Simulation summary

Calculations on Ta5Nb3N6 (C2/m) with HSEsol yield a density of states within about 0.4 eV of the Fermi level of 0.271 states/eV per atom and an energy of mixing from Nb4N3 and Ta4N3 in the I4/mmm structure of 3.960 meV/atom.
Calculations on neutral B(i) in ScZnGa5 (P4/mmm) (28-atom host supercell) with GGA-PBEsol yield a density of states within about 0.4 eV of the Fermi level of 0.360 states/eV per atom.
Calculations on neutral Zr(Au) in Zr4AuGa (P4/mcc) (24-atom host supercell) with vdW-DF-C09 yield a density of states within about 0.4 eV of the Fermi level of 1.179 states/eV per atom.
Calculations on Ti2Rh6B (Fm-3m) with LDA yield a density of states within about 0.4 eV of the Fermi level of 0.548 states/eV per atom.